amorphous InGaZnO4 quenched at 270 K/ps, In atom (neighbours O at 2.03, 2.11, 2.14, 2.20 and 2.22 Å; nearest metal In at 3.19 Å; 4.32 Å from the defect) at an O vacancy with one H 3.0 Å away (charge 0; as H on metal; the missing O was bonded to 1 In, 1 Ga and 1 Zn; the metals nearest to the vacant site are Zn at 1.7 Å, In at 2.1 Å, Ga at 2.5 Å, Zn at 3.2 Å and Zn at 3.5 Å) / r2SCAN (remark: not checked against measurements; a learned potential made the glass; this method's Ga and In couplings were 30 to 70% too small in two measured radicals; the isotropic part lacks core polarization; this form is never the stable one in HSE06) / isotropic ¹¹⁵In hyperfine coupling: 65.2 MHz / principal ¹¹⁵In hyperfine value (smallest in size): 63.5 MHz / principal ¹¹⁵In hyperfine value (middle in size): 63.8 MHz / principal ¹¹⁵In hyperfine value (largest in size): 68.4 MHz